Calculated properties

- α-cristobalite SiO2(101) with 4.9 Q³ silanols/nm², N atom (in C8H26N4Zr; bonded to H, 2 C and Zr; donating an H bond to O) of reacted Zr(NMe2)4 (turned into C8H26N4Zr (with H2 from the slab, on O)), θ = 0.61 nm⁻²: PBEsol ΔSCF on r2SCAN+rVV10 geometries (remark: its lab check passed, but had no case like this; other products may be lower) nitrogen 1s ionisation energy referred to the adsorbate-free surface's vacuum level after calibration against a single measured line 404.69 eV
- β-Si3N4(0001) with 6.0 NH2 and 6.0 NH per nm², surface N atom (bonded to 2 H and Si, and to Hf of the adsorbate; 0.1 Å above the adsorbate-free surface's top heavy atom) beside the adsorbed product of the step N-Hf(NH2)(NMe2)2* + NH3 → N-Hf(NH2)2(NMe2)* + HNMe2 (earlier: Hf(NMe2)4 binds at N-H and loses NMe2 as HNMe2, then NH3 replaces the grafted group's NMe2 with NH2, releasing HNMe2), coverage 0.67 per nm²: r2SCAN ΔSCF on r2SCAN+rVV10 geometries (remark: its lab check passed, but had no case like this; the product may have lower forms) nitrogen 1s ionisation energy referred to the adsorbate-free surface's vacuum level after calibration against a single measured line 402.63 eV, N 1s binding energy shift relative to the substrate peak 2.21 eV, N 1s initial-state shift vs. the substrate line 1.43 eV, ΔBE_final(N 1s) vs. substrate peak 0.78 eV
- clean C54-TiSi2(001), N atom (in C8H24N4Ta; bonded to 2 C and Ta; N-C 1.44 to 1.46 Å, N-Ta 2.04 Å) of reacted Ta(NMe2)5 (split into C8H24N4Ta (on Si and Ti) and C2H6N (on Ti)), θ = 0.64 nm⁻²: PBEsol ΔSCF on r2SCAN+rVV10 geometries (remark: its lab check passed, but had no case like this; the thin slab distorts; the surface is metastable, as it has a lower form; other products may be lower) N 1s core-electron binding energy (CEBE) from EF on a scale anchored to one measured line 398.52 eV
- am-HfO2 with a surface OH concentration of 6.7 per nm², N atom (bonded to 3 C, and to Hf of the surface) of intact adsorbed NEt3, θ = 0.84 nm⁻²: HSE06 ΔSCF on r2SCAN+rVV10 geometries (remark: its lab check passed, but had no case like this; one small patch, and a learned potential made the glass) nitrogen 1s ionisation energy referred to the adsorbate-free surface's vacuum level after calibration against a single measured line 403.98 eV
- bare TiN(100), N atom (bonded to 2 C and Si, and to Ti of the surface; one of 2 alike) of intact adsorbed SiMe2(NMe2)2, coverage 0.86 per nm²: r2SCAN ΔSCF on r2SCAN+rVV10 geometries (remark: its lab check passed, but had no case like this; the hole is probably overscreened in this small cell) N 1s core-electron binding energy (CEBE) from EF on a scale anchored to one measured line 400.86 eV, N 1s binding energy shift relative to the substrate peak 3.64 eV, ΔBE_final(N 1s) vs. substrate peak 1.70 eV
- F-covered Si(100)-p(2×1) with all dimers doubly occupied (one F per dimer Si), N atom (bonded to 2 H and N, and to Si of the surface) of intact adsorbed N2H4, θ = 0.85 nm⁻²: r2SCAN ΔSCF on r2SCAN+rVV10 geometries nitrogen 1s ionisation energy referred to the adsorbate-free surface's vacuum level after calibration against a single measured line 407.23 eV
- pristine (101) facet of anatase TiO2, N atom (in C6H18HfN3; bonded to 2 C and Hf) of the adsorbed product of the step Hf(NMe2)4 → Hf(NMe2)3* + NMe2*, θ = 0.86 nm⁻²: PBEsol ΔSCF on r2SCAN+rVV10 geometries (remark: its lab check passed, but had no case like this; the product may have lower forms) nitrogen 1s ionisation energy referred to the adsorbate-free surface's vacuum level after calibration against a single measured line 403.46 eV
- bare RuAl(110) surface, N atom (bonded to 2 N, and to Ru of the surface) of intact adsorbed benzotriazole, θ = 1.00 nm⁻²: PBEsol ΔSCF on r2SCAN+rVV10 geometries (remark: its lab check passed, but had no case like this) N 1s core-electron binding energy (CEBE) from EF on a scale anchored to one measured line 399.77 eV
- AlN(10-10) with one NH2 on each surface Al atom and one H on each surface N atom, N atom (in AlClH2N; bonded to 2 H and Al; accepting 2 H bonds from N, donating an H bond to N) of the adsorbed product of the step N-AlMeCl* + NH3 → N-AlCl(NH2)* + CH4 (earlier: AlMe2Cl monomer binds at N-H and loses Me as CH4), θ = 1.08 nm⁻²: HSE06 ΔSCF on r2SCAN+rVV10 geometries (remark: its lab check passed, but had no case like this; the product may have lower forms) nitrogen 1s ionisation energy referred to the adsorbate-free surface's vacuum level after calibration against a single measured line 401.87 eV, N 1s binding energy shift relative to the substrate peak 0.93 eV
- bare β-Mo2N(001), surface N atom (bonded to 5 Mo; level with the surface's top heavy atom; one of 8 alike): r2SCAN ΔSCF on r2SCAN+rVV10 geometries (remark: its lab check passed, but had no case like this) N 1s core-electron binding energy (CEBE) from EF on a scale anchored to one measured line 397.76 eV, N 1s binding energy shift relative to the substrate peak -0.26 eV, N 1s initial-state shift vs. the substrate line -0.14 eV, ΔBE_final(N 1s) vs. substrate peak -0.12 eV
- bare Ru(0001), N atom (bonded to 3 H, and to Ru of the surface) of intact adsorbed NH3, coverage 0.99 per nm²: RPBE ΔSCF on r2SCAN+rVV10 geometries N 1s core-electron binding energy (CEBE) from EF on a scale anchored to one measured line 399.91 eV
- TiN(001)/monoclinic HfO2(010)/TiN(001) capacitor with excess oxygen (3.7 atoms/nm²), N atom (bonded to 5 Ti at 2.08 to 2.17 Å and 1 Al at 2.28 Å; bonded to the added Al; 2.1 Å into the electrode from the electrode's outer plane) at Al on Ti's site (in the electrode's outer plane) in a stack: r2SCAN ΔSCF (remark: atoms' shifts narrowly missed their lab check; one small model of the interface) BE(N 1s) from the Fermi level after calibration against a single measured line 396.84 eV, N 1s core-level shift (CLS) referenced to the mean binding energy within the electrode in the absence of the defect -0.32 eV
- gaseous nitrous oxide (N2O), N atom (bonded to N), isolated molecule: RPBE ΔSCF on r2SCAN+rVV10 geometries binding energy Eb of the nitrogen 1s level with respect to the vacuum level on a scale anchored to one measured peak 408.27 eV, N 1s XPS peak shift in binding energy, referenced to N with 3 bonded H neighbours in NH3 vapour 2.75 eV
- O-covered Ir(111) (0.25 ML, fcc sites, 2×2), N atom (bonded to 2 C and Zr; N-C 1.37 to 1.45 Å, N-Zr 2.15 Å; one of 2 alike) of intact adsorbed ZrCp(NMe2)3, θ = 0.98 nm⁻²: RPBE ΔSCF on r2SCAN+rVV10 geometries (remark: its lab check passed, but had no case like this) N 1s core-electron binding energy (CEBE) from EF on a scale anchored to one measured line 397.42 eV
- dimerized (100) surface of Si0.5Ge0.5 with (2×1) periodicity and one hydrogen atom adsorbed on each dimer atom, N atom (in C2H6N; bonded to 2 C, and to Si of the surface) of reacted Sn(NMe2)4 (split into C6H18N3Sn (on Ge) and C2H6N (on Si)), θ = 0.82 nm⁻²: PBEsol ΔSCF on r2SCAN+rVV10 geometries (remark: its lab check passed, but had no case like this; one random arrangement of the alloy; other products may be lower) nitrogen 1s ionisation energy referred to the adsorbate-free surface's vacuum level after calibration against a single measured line 402.89 eV
- TaN(001)/a-Al2O3/TaN(001) MIM structure with 4.8 added oxygen atoms per nm², N atom (bonded to 5 Ta at 2.06 to 2.26 Å; in the electrode's outer plane) in a stack: LAK ΔSCF on r2SCAN geometries (remark: atoms' shifts narrowly missed their lab check; one small model of the interface; the stack has a lower, rebuilt form) BE(N 1s) from the Fermi level after calibration against a single measured line 397.97 eV, relative N 1s binding energy (mean line inside the electrode set to zero) -0.13 eV
- gaseous (cyclopentadienyl)tris(dimethylamido)zirconium (ZrCp(NMe2)3), N atom (bonded to 2 C and Zr; one of 3 alike), isolated molecule: HSE06 ΔSCF on r2SCAN+rVV10 geometries (remark: its lab check passed, but lacked some of these elements) binding energy Eb of the nitrogen 1s level with respect to the vacuum level on a scale anchored to one measured peak 402.88 eV, N 1s XPS peak shift in binding energy, referenced to N with 3 bonded H neighbours in NH3 vapour -2.64 eV
- gaseous tetrakis(isocyanato)silane (Si(NCO)4), N atom (bonded to C and Si; one of 4 alike), gas phase, single molecule: HSE06 ΔSCF on r2SCAN+rVV10 geometries binding energy Eb of the nitrogen 1s level with respect to the vacuum level on a scale anchored to one measured peak 406.07 eV, N 1s XPS peak shift in binding energy, referenced to N with 3 bonded H neighbours in NH3 vapour 0.55 eV
- am-Al2O3 with a surface OH concentration of 7.2 per nm², N atom (bonded to 2 N) of intact adsorbed benzotriazole, θ = 0.90 nm⁻²: r2SCAN ΔSCF on r2SCAN+rVV10 geometries (remark: its lab check passed, but had no case like this; one small patch, and a learned potential made the glass; the surface is metastable, as it has a lower form) nitrogen 1s ionisation energy referred to the adsorbate-free surface's vacuum level after calibration against a single measured line 406.14 eV
- (111)-oriented CoSi2 with a bare surface ending in the atomic planes Si, Co, Si, N atom (in C2CoNO3; bonded to O and Co) of reacted Co(CO)3(NO) (split into C2CoNO3 (on Co and Si) and CO (on Co)), θ = 0.91 nm⁻²: RPBE ΔSCF on r2SCAN+rVV10 geometries (remark: its lab check passed, but had no case like this; other products may be lower) N 1s core-electron binding energy (CEBE) from EF on a scale anchored to one measured line 400.31 eV
- pristine monoclinic ZrO2(-111), N atom (in C6H18HfN3; bonded to 2 C and Hf, and to Zr of the surface; one of 2 alike) of the adsorbed product of the step Hf(NMe2)4 → Hf(NMe2)3* + NMe2*, θ = 0.75 nm⁻²: HSE06 ΔSCF on r2SCAN+rVV10 geometries (remark: its lab check passed, but had no case like this; the product may have lower forms) nitrogen 1s ionisation energy referred to the adsorbate-free surface's vacuum level after calibration against a single measured line 403.11 eV